Computed values

isolated titanium atom on a free-standing hexagonal BN monolayer with a divacancy, adatom binding site, substrate supercell of 70 atoms; HSE06+rVV10 on r2SCAN+rVV10 geometries; HOMO energy referenced to vacuum at the atom-bearing face -4.43 eV; ε_LUMO relative to E_vac on the atom's side -2.37 eV
one Pb atom on free-standing pristine monolayer 1T-ZrS2, where it lands, in a periodic sheet of 48 atoms; HSE06+rVV10 on r2SCAN+rVV10 geometries (remark: the spin state depends on the k-mesh); HOMO energy referenced to vacuum at the atom-bearing face -4.65 eV; ε_LUMO relative to E_vac on the atom's side -4.38 eV
single Li atom on freestanding monolayer 1H-WSe₂ with one W and three adjacent Se atoms removed from the upper face, adatom arriving from the upper side, at its relaxed position, 77-atom periodic layer; r2SCAN+rVV10; HOMO energy referenced to vacuum at the atom-bearing face -4.89 eV; ε_LUMO relative to E_vac on the atom's side -4.54 eV
one Mo atom on free-standing monolayer GaS with one S vacancy in the upper face, where it lands from above, in a periodic sheet of 63 atoms; r2SCAN+rVV10; HOMO energy referenced to vacuum at the atom-bearing face -5.58 eV; ε_LUMO relative to E_vac on the atom's side -4.73 eV
one Ga atom on a free-standing pristine HfSe₂ monolayer with the octahedral 1T structure, adatom binding site, substrate supercell of 48 atoms; HSE06+rVV10 on r2SCAN+rVV10 geometries (remark: the spin state depends on the k-mesh); HOMO energy referenced to vacuum at the atom-bearing face -4.77 eV; ε_LUMO relative to E_vac on the atom's side -4.54 eV
single Cu adatom on free-standing monolayer h-BN with an H-terminated six-atom ring vacancy (6 rim atoms, one H each), adatom binding site, substrate supercell of 72 atoms; HSE06+rVV10 on r2SCAN+rVV10 geometries; HOMO energy referenced to vacuum at the atom-bearing face -4.45 eV; ε_LUMO relative to E_vac on the atom's side -2.80 eV
Ta adatom on a free-standing 1T-ZrS₂ monolayer with a nearest-neighbour S divacancy across the layer, one vacancy in the top and one in the bottom face, adatom binding site, substrate supercell of 46 atoms; r2SCAN+rVV10; HOMO energy referenced to vacuum at the atom-bearing face -5.22 eV; ε_LUMO relative to E_vac on the atom's side -5.07 eV
Re single atom on free-standing 1L h-BN with a four-atom vacancy cluster (one N plus three neighbours) whose 6 rim atoms are substituted by O, adatom binding site, substrate supercell of 68 atoms; HSE06+rVV10 on r2SCAN+rVV10 geometries; HOMO energy referenced to vacuum at the atom-bearing face -4.21 eV; ε_LUMO relative to E_vac on the atom's side -1.61 eV
free-standing monolayer 1H-WS2 with a vacancy of one W and all its six S neighbours, in a periodic sheet of 74 atoms; r2SCAN+rVV10; absolute HOMO level on the vacuum scale -5.60 eV; ε_LUMO relative to E_vac -5.21 eV
Zn single atom on freestanding 1H-MoS₂ (monolayer) with a 21.8° tilt grain boundary of 5-7 dislocation cores and Mo-Mo bonds, adatom binding site, substrate supercell of 120 atoms; HSE06+rVV10 on r2SCAN+rVV10 geometries (remark: the cell has a second, opposite boundary); HOMO energy referenced to vacuum at the atom-bearing face -5.74 eV; ε_LUMO relative to E_vac on the atom's side -5.10 eV
one Cd atom on a free-standing pristine PtSe₂ monolayer with the octahedral 1T structure, adatom binding site, substrate supercell of 48 atoms; HSE06+rVV10 on r2SCAN+rVV10 geometries; HOMO energy referenced to vacuum at the atom-bearing face -5.36 eV; ε_LUMO relative to E_vac on the atom's side -3.91 eV
one Zn atom on a free-standing pristine HfSe₂ monolayer with the octahedral 1T structure, adatom binding site, substrate supercell of 48 atoms; HSE06+rVV10 on r2SCAN+rVV10 geometries; HOMO energy referenced to vacuum at the atom-bearing face -5.87 eV; ε_LUMO relative to E_vac on the atom's side -4.83 eV
one indium atom on an unsupported 1T-phase SnS₂ monolayer with one sulfur vacancy on the upper side, adatom arriving from the upper side, at its relaxed position, 47-atom periodic layer; r2SCAN+rVV10; HOMO energy referenced to vacuum at the atom-bearing face -5.43 eV; ε_LUMO relative to E_vac on the atom's side -5.04 eV
one Ir atom on an ideal, vacancy-free GaSe ML membrane (freestanding), adatom binding site, substrate supercell of 64 atoms; HSE06+rVV10 on r2SCAN+rVV10 geometries; HOMO energy referenced to vacuum at the atom-bearing face -4.58 eV; ε_LUMO relative to E_vac on the atom's side -3.73 eV
Ti adatom on a free-standing 1H-WSe₂ monolayer with a V_Se2 column vacancy (top and bottom Se of the same column missing), adatom binding site, substrate supercell of 79 atoms; r2SCAN+rVV10; HOMO energy referenced to vacuum at the atom-bearing face -4.89 eV; ε_LUMO relative to E_vac on the atom's side -3.77 eV
one aluminum atom on an unsupported 1T-phase PtS₂ monolayer with one sulfur vacancy on the upper side, adatom arriving from the upper side, at its relaxed position, 47-atom periodic layer; r2SCAN+rVV10; HOMO energy referenced to vacuum at the atom-bearing face -5.75 eV; ε_LUMO relative to E_vac on the atom's side -5.65 eV
one Zr atom on free-standing monolayer h-BN with a divacancy, where it lands, in a periodic sheet of 70 atoms; r2SCAN+rVV10; HOMO energy referenced to vacuum at the atom-bearing face -3.48 eV; ε_LUMO relative to E_vac on the atom's side -2.54 eV
isolated Sn atom on free-standing monolayer 1H-MoS₂ with one Nb-for-Mo substitution, adatom binding site, substrate supercell of 81 atoms; HSE06+rVV10 on r2SCAN+rVV10 geometries; HOMO energy referenced to vacuum at the atom-bearing face -4.93 eV; ε_LUMO relative to E_vac on the atom's side -3.88 eV
lone sodium adatom on suspended monolayer 1H-MoTe₂ with a molybdenum monovacancy, adatom binding site, substrate supercell of 62 atoms; r2SCAN+rVV10; HOMO energy referenced to vacuum at the atom-bearing face -4.21 eV; ε_LUMO relative to E_vac on the atom's side -3.66 eV
free-standing monolayer h-BN with a six-atom hole (one ring), 66-atom supercell of the sheet; r2SCAN+rVV10; absolute HOMO level on the vacuum scale -5.41 eV; ε_LUMO relative to E_vac -2.42 eV
K adatom on a free-standing 1H-WSe₂ monolayer with a V_Se2 column vacancy (top and bottom Se of the same column missing), adatom binding site, substrate supercell of 79 atoms; r2SCAN+rVV10; HOMO energy referenced to vacuum at the atom-bearing face -3.96 eV; ε_LUMO relative to E_vac on the atom's side -3.52 eV
one Co atom on free-standing pristine monolayer h-BN, at 6% biaxial tension, where it lands, in a periodic sheet of 72 atoms; r2SCAN+rVV10; HOMO energy referenced to vacuum at the atom-bearing face -3.95 eV; ε_LUMO relative to E_vac on the atom's side -2.19 eV
one Ta atom on free-standing pristine monolayer 1H-WS2, where it lands, in a periodic sheet of 81 atoms; HSE06+rVV10 on r2SCAN+rVV10 geometries; HOMO energy referenced to vacuum at the atom-bearing face -4.67 eV; ε_LUMO relative to E_vac on the atom's side -3.74 eV
single Al adatom on free-standing pristine monolayer 1H-WSe₂ under 6% biaxial tensile strain, adatom binding site, substrate supercell of 81 atoms; HSE06+rVV10 on r2SCAN+rVV10 geometries (remark: the spin state depends on the k-mesh); HOMO energy referenced to vacuum at the atom-bearing face -4.64 eV; ε_LUMO relative to E_vac on the atom's side -4.35 eV
single Cs adatom on free-standing monolayer h-BN with an H-terminated six-atom ring vacancy (6 rim atoms, one H each), adatom binding site, substrate supercell of 72 atoms; r2SCAN+rVV10; HOMO energy referenced to vacuum at the atom-bearing face -2.28 eV; ε_LUMO relative to E_vac on the atom's side -1.63 eV
one Ti atom on free-standing monolayer 1H-MoS2 with one S vacancy in the upper face, at 6% biaxial tension, where it lands from above, in a periodic sheet of 80 atoms; r2SCAN+rVV10; HOMO energy referenced to vacuum at the atom-bearing face -5.55 eV; ε_LUMO relative to E_vac on the atom's side -5.22 eV
one Na atom on free-standing monolayer 1T-PtS2 with two S vacancies, one in each face and as close as they can be, where it lands, in a periodic sheet of 46 atoms; r2SCAN+rVV10; HOMO energy referenced to vacuum at the atom-bearing face -4.94 eV; ε_LUMO relative to E_vac on the atom's side -4.36 eV
one Cr atom on free-standing monolayer 1H-MoTe2 with one Mo vacancy, where it lands, in a periodic sheet of 62 atoms; HSE06+rVV10 on r2SCAN+rVV10 geometries; HOMO energy referenced to vacuum at the atom-bearing face -4.95 eV; ε_LUMO relative to E_vac on the atom's side -4.15 eV
isolated Ag atom on free-standing monolayer 1H-MoS₂ with one Nb-for-Mo substitution, adatom binding site, substrate supercell of 81 atoms; r2SCAN+rVV10; HOMO energy referenced to vacuum at the atom-bearing face -5.69 eV; ε_LUMO relative to E_vac on the atom's side -4.07 eV
one V atom on a free-standing pristine HfS₂ monolayer with the octahedral 1T structure, adatom binding site, substrate supercell of 48 atoms; HSE06+rVV10 on r2SCAN+rVV10 geometries (remark: the spin state depends on the k-mesh); HOMO energy referenced to vacuum at the atom-bearing face -4.95 eV; ε_LUMO relative to E_vac on the atom's side -4.55 eV
Cr single atom on free-standing 1L h-BN with a four-atom vacancy cluster (one N plus three neighbours) whose 6 rim atoms are substituted by O, adatom binding site, substrate supercell of 68 atoms; HSE06+rVV10 on r2SCAN+rVV10 geometries; HOMO energy referenced to vacuum at the atom-bearing face -3.24 eV; ε_LUMO relative to E_vac on the atom's side -1.53 eV
free-standing monolayer GaSe with one Se vacancy in the upper face, 63-atom supercell of the sheet; r2SCAN+rVV10; highest filled level relative to the vacuum (upper face) -5.81 eV; lowest empty level relative to the vacuum (upper face) -3.96 eV